Calculations on the band of the Si-H stretch of SiH bonded to three Si (one mode per cell) at the reacting site before the step N-H* + SiMe3(NMe2) → N-SiMe3* + HNMe2 on silicon (100)-(2×1) surface with one NH2 group and one hydrogen atom per dimer and the groups lined up on one side of the row (supercell cross-section 1.2 nm²) with PBEsol (remark: not checked against measurements) yield an infrared intensity I⊥ (per cell, field perpendicular to the surface plane) of 17 km/mol.